a-In-Zn-O (cation ratio In:Zn = 1:5), O atom (neighbours Zn at 1.91 Å (which has 3 O), Zn at 1.93 Å (4 O), Zn at 2.02 Å (4 O), Zn at 2.03 Å (4 O)), melt-quench model no. 4, without defects, 1 eV smearing, energy calibration from the experimental ZnO peak position; LAK with a full core hole on r²SCAN geometries (remark: such values missed their lab check; a learned potential made the glass); O K-edge onset energy (σ = 0.25 Mb) 531.81 eV; O K-edge XAS centroid (528–548 eV) 538.67 eV; 1st peak energy in O K-XANES (of 3 peaks) 534.6 eV; O K-edge absorption peak energy (2nd of 3 peaks) 538.3 eV; position of the 3rd of 3 oxygen K-edge X-ray absorption peaks 541.7 eV
a-In-Ga-O (cation ratio In:Ga = 1:2), O atom (bonded to 3 Ga at 1.84 to 1.90 Å), quenched sample no. 5, free of defects; r2SCAN (remark: such values missed their lab check; a learned potential made the glass); ¹⁷O NMR quadrupolar coupling parameter C_Q 6.81 MHz; quadrupolar asymmetry parameter η$_{Q}$ 0.41
SiH3SiHSiH3 adsorbed on Si-terminated IrSi(011) (axes b < a < c) precovered with 2.5 CH2CHCH2 per nm², lateral cell area: 1.57 nm²; optB88-vdW//rev-vdW-DF2 (remark: the same calculation in rev-vdW-DF2 missed its lab check on clean surfaces; the layer rearranges into a higher form than its reference, and a lower one may exist; an adsorbate has partly split; an adsorbed state may be short-lived); adsorption energy penalty vs. the clean surface (positive = weaker binding) 0.91 eV
reaction Ir(EtCp)(cod)* → Ir(cod)* + (EtCp)* on Ir(100), cod: 1,5-cyclooctadiene; RPBE//rev-vdW-DF2 (remark: DFT didn't follow the whole path; the reactant is unbound in this method, so this means little); forward activation barrier from the adsorbed reactant 0.26 eV